Simulation summary

Task: estimate the r2SCAN result for the (110) surface of MgYPdAg (#216) (12.0 Å thin film).
Answer: vacuum work function 3.4 eV

Task: estimate the r2SCAN result for a (010)-oriented slab of HCdOF (around 11 Å in thickness, indices relative to the ordered structure's axes, outermost F exchanged for Br).
Answer: E_vac − E_CBM 5.0 eV

Task: estimate the LDA result for In₂SeS (#186) (remark: doubtful: it includes the strain energy of another functional's geometry).
Answer: ΔH_f -0.6 eV atom⁻¹

Q: What does PET-OMAD-S (machine-learned potential) give for YIr₃ (#12)?
A: The V/N is 17 Å³/atom.